DFT results

We ran HSE12s on the neutral Se vacancy (next to 3 Bi) in BiGaSe3 in No. 2 (30-site supercell) and found that its computed widest gap near the Fermi level is 0.810 eV and its computed gap between filled and empty levels is 0.810 eV. We ran DFT-PBEsol on the (10-10) face of YbNiAl in No. 189 (11.4-Å-thick slab) and found that its computed band gap is 0.0 eV. When Cs2SrZn2Se4 in No. 12 is calculated with DFT-HSE06, the computed band gap is 2.8 eV. When a neutral Ge-on-Si antisite defect in SnGe2Si3N8 in No. 160 (vs. pure elements, 28 atoms/cell) is calculated with DFT-r2SCAN, the defect formation energy is 2.6 eV.